Computed values

- InSbTeSe (Ima2, no. 46): DFT-LDA (remark: doubtful: it includes the strain energy of another functional's geometry) ΔHf -0.07 eV atom⁻¹
- CrAlO2Cl2 (Pmm2), -1.5% uniaxial strain along [010]: LDA+U maximum atom-resolved spin moment 2.876 Bohr magnetons, E_strain 2.645 meV/atom, uniaxial normal stress (compression negative) -3.831 GPa
- CoPtSi4 (R-3m, no. 166): SevenNet-l3i5 (machine-learned potential) compression modulus 153 GPa
- Nb3TiO8 (Immm, no. 71), at 4 GPa: r²SCAN lattice parameter a 5.911 Å, lattice parameter b 6.691 Å, lattice constant c 6.842 Å, D_calc 5.579 g cm⁻³, average nearest-neighbor distance 1.967 Å, min. Nb–1NN distance 1.985 Å
- Co3Rh3MoTi (P4mm, no. 99): GGA-PBEsol min. optical phonon freq. at Γ (imag. as negative) 149.4 1/cm
- KRbS3 (Cmc21, no. 36), -1.5% uniaxial strain along [001]: DFT-LDA atomic volume 25.4 Å^3/atom
- NiCoGeSi (Pm, no. 6): GGA-PBEsol lattice parameter a 5.234 Å, lattice parameter b 3.218 Å, lattice constant c 5.821 Å, D_calc 7.396 g cm⁻³, average nearest-neighbor distance 2.281 Å, cell angle beta (conventional cell) 90.07 degrees
- cubic ReO3 (Pm-3m): r²SCAN+SOC (remark: doubtful) D(E) averaged from about 0.2 eV below to about 0.2 eV above EF 0.211 states/eV per atom